DFT results

According to DFT-PBEsol, Mo_4 cluster adsorbed on Ru(0001) (non-reacted adsorption configuration) (remark: the same calculation in r2SCAN+rVV10 missed its lab check) has an energy of the heaped or upright form less the flat-lying form of 1.08 eV.
According to rev-vdW-DF2, a cluster of 3 Ru atoms on a WS2 monolayer (non-reacted adsorption configuration) (remark: the same calculation in r2SCAN+rVV10 missed its lab check) has an energy of the heaped or upright form less the flat-lying form of 0.38 eV.